Simulation summary

S3SnSr (space group #186) / PBE (remark: without LO-TO splitting) / highest phonon wavenumber at q = 0 (without LO–TO splitting): 341 cm^-1
AlO4ScZn (space group #160) / LDA (remark: doubtful) / directional harmonic mean hole mass ⟨1/m_h*⟩⁻¹: 1.711 m0
Al4CuPt (space group #123) / r2SCAN (remark: doubtful: the k-mesh, or the interpolation on it, may be too coarse) / electronic DOS in a window of about ±0.2 eV centered on the Fermi energy: 0.337 states/eV per atom
AlGaInP3 (space group #156) / GW (G0W0 from PBE) / calculated minimum direct energy gap: 1.810 eV
SrPbZr2O6 (space group Pmm2), -0.8% biaxial strain in the (010) plane / PBE (remark: doubtful) / conduction-band effective mass: 1.23 m0
Al2NP (space group #187) / rVV10 / second-order elastic constant C44: 12.66 GPa
In3AlN4 (space group Pm) / revTPSS / calculated bandgap: 0.25 eV
AlCu2GaO4 (space group #164) / PBEsol / lattice parameter along the a axis: 2.911 Å / c-axis length: 11.37 Å / mass per unit volume: 5.727 g cm⁻³ / average nearest-neighbor distance: 1.875 Å